We ran PBEsol+DMFT on a monoclinic ZrTiC(001) slab (C2/m) (10.8 Å thick layer) and found that its largest lasting moment of a d shell in the paramagnet is 0.115 μB, its largest instantaneous moment of a d shell is 1.558 μB and its mass enhancement of the quasiparticles is 1.060.
We ran PBEsol+DMFT on a tungsten-on-chromium substitution in hexagonal CrFeAs (P-62m) (substituted fraction x = 1/9) (remark: not the ground state) and found that its largest lasting moment of a d shell in the paramagnet is 2.470 μB and its largest instantaneous moment of a d shell is 2.994 μB.
We ran PBEsol+DMFT on rhombohedral Sr$_{2}$PtNiO$_{6}$ (R-3) and found that its largest lasting moment of a d shell in the paramagnet is 0.241 μB and its largest instantaneous moment of a d shell is 1.282 μB.
When a lithium-on-titanium substitution in tetragonal Ti$_{2}$C (I4$_{1}$/amd) (substituted fraction x = 1/16) is calculated with PBEsol+DMFT, the largest lasting moment of a d shell in the paramagnet is 0.131 μB and the largest instantaneous moment of a d shell is 1.567 μB.
When CoSn2 (I4/mcm) is calculated with PBEsol+DMFT, the largest lasting moment of a d shell in the paramagnet is 0.174 μB and the largest instantaneous moment of a d shell is 1.392 μB.
When monoclinic NiPSe$_{3}$ (C2/m) is calculated with PBEsol+DMFT (remark: not the ground state), the largest lasting moment of a d shell in the paramagnet is 1.777 μB and the largest instantaneous moment of a d shell is 1.851 μB.
We ran PBEsol+DMFT on a neutral S vacancy (site 4 of 4) in TaWV2S8 (P-6m2) (36-atom cell) and found that its largest lasting moment of a d shell in the paramagnet is 0.573 μB and its largest instantaneous moment of a d shell is 1.841 μB.
We ran PBEsol+DMFT on orthorhombic W$_{4}$RuIr$_{3}$ (Fmm2) and found that its largest lasting moment of a d shell in the paramagnet is 0.066 μB, its largest instantaneous moment of a d shell is 1.520 μB and its mass enhancement of the quasiparticles is 1.022.
When V2GaC (P63/mmc) is calculated with PBEsol+DMFT, the largest lasting moment of a d shell in the paramagnet is 0.147 μB and the largest instantaneous moment of a d shell is 1.794 μB.
When a neutral W vacancy (site 1 of 2) in W2MoVSe8 (Pmm2) (24-atom cell) is calculated with PBEsol+DMFT, the largest lasting moment of a d shell in the paramagnet is 0.396 μB and the largest instantaneous moment of a d shell is 1.855 μB.
When MnAu2Ga (Pmmm) is calculated with PBEsol+DMFT, the largest lasting moment of a d shell in the paramagnet is 3.745 μB and the largest instantaneous moment of a d shell is 3.843 μB.
When orthorhombic VNiGe (Pnma) is calculated with PBEsol+DMFT, the largest lasting moment of a d shell in the paramagnet is 0.434 μB, the largest instantaneous moment of a d shell is 1.978 μB and the mass enhancement of the quasiparticles is 1.433.
We ran PBEsol+DMFT on a neutral aluminum-on-molybdenum antisite defect (next to 9 Al and 3 Co) in triclinic Mo$_{2}$CoAl$_{9}$ (P1) (supercell size: 36 atoms) and found that its largest lasting moment of a d shell in the paramagnet is 0.308 μB and its largest instantaneous moment of a d shell is 1.758 μB.
When a monoclinic CoAu$_{5}$In$_{4}$(010) slab (Cm) (4.4 Å thick layer) is calculated with PBEsol+DMFT, the largest lasting moment of a d shell in the paramagnet is 0.691 μB, the largest instantaneous moment of a d shell is 1.516 μB and the mass enhancement of the quasiparticles is 1.430.
We ran PBEsol+DMFT on Ti$_{2}$GaC MAX phase (P6$_{3}$/mmc) and found that its largest lasting moment of a d shell in the paramagnet is 0.041 μB and its largest instantaneous moment of a d shell is 1.549 μB.
When a gallium-on-cobalt substitution in monoclinic Pb$_{2}$CoTeO$_{6}$ (C2/m) (substituted fraction x = 1/4) is calculated with PBEsol+DMFT, the largest lasting moment of a d shell in the paramagnet is 2.856 μB and the largest instantaneous moment of a d shell is 2.888 μB.
We ran PBEsol+DMFT on tetragonal CaVF$_{4}$ (I4$_{1}$md) and found that its largest lasting moment of a d shell in the paramagnet is 2.980 μB and its largest instantaneous moment of a d shell is 3.010 μB.
When a gold-on-manganese substitution in Heusler MnCo$_{2}$Si (substituted fraction x = 1/8) is calculated with PBEsol+DMFT, the largest lasting moment of a d shell in the paramagnet is 3.350 μB and the largest instantaneous moment of a d shell is 3.541 μB.
When an arsenic atom occupying a gold lattice site (AsAu) in monoclinic CrMn2AuN (P2, #3) (1 out of 6) is calculated with PBEsol+DMFT, the largest lasting moment of a d shell in the paramagnet is 3.168 μB and the largest instantaneous moment of a d shell is 3.424 μB.
We ran PBEsol+DMFT on trigonal SrRu$_{2}$O$_{6}$ (P-31m) and found that its largest lasting moment of a d shell in the paramagnet is 0.834 μB and its largest instantaneous moment of a d shell is 1.869 μB.
When a (110)-oriented slab of Fe$_{2}$PtAu (~8 Å thick, outermost Au replaced by Ag) is calculated with PBEsol+DMFT, the largest lasting moment of a d shell in the paramagnet is 2.855 μB and the largest instantaneous moment of a d shell is 2.960 μB.
We ran PBEsol+DMFT on Mo substituting for Al (next to 8 Al and 3 Mn) in gamma2-Mn5Al8 (R3m) (1 in 16) and found that its largest lasting moment of a d shell in the paramagnet is 2.361 μB and its largest instantaneous moment of a d shell is 2.897 μB.
We ran PBEsol+DMFT on ScIrCoSn (F-43m) and found that its largest lasting moment of a d shell in the paramagnet is 0.885 μB, its largest instantaneous moment of a d shell is 1.551 μB and its mass enhancement of the quasiparticles is 2.809.
When Cr substituting for Sc in wolframite-type ScTaO4 (P2/c) (1 in 4) is calculated with PBEsol+DMFT, the largest lasting moment of a d shell in the paramagnet is 2.945 μB and the largest instantaneous moment of a d shell is 3.077 μB.